With PET-OMat-S (machine-learned potential), we obtain for niobium ruthenium boride (NbRuB) (space group P-62m, #189) (remark: without LO-TO splitting) a maximum zone-center phonon frequency (no LO-TO splitting) of 554 cm⁻¹. With PBEsol, we obtain for CdZnAsI (space group R3m, #160) ((0001)-plane biaxial strain: -1%) (remark: without LO-TO splitting) a maximum zone-center phonon frequency (no LO-TO splitting) of 253 cm⁻¹. With PET-OMat-S (machine-learned potential), we obtain for hcp yttrium (space group P63/mmc, #194) (+2.4% equibiaxial strain in (0001), other strain components zero) (remark: without LO-TO splitting) a maximum zone-center phonon frequency (no LO-TO splitting) of 145 cm⁻¹. With PBEsol, we obtain for zinc-blende BeS (space group F-43m) (remark: without LO-TO splitting) a maximum zone-center phonon frequency (no LO-TO splitting) of 576 cm⁻¹.